{"compound": "ordered In0.5Ga0.5Se", "space_group": "R3m, #160", "system": "2D sheet, 1L", "method": "r2SCAN+SOC", "remark": "doubtful", "electron affinity (EA) [eV]": 4.06}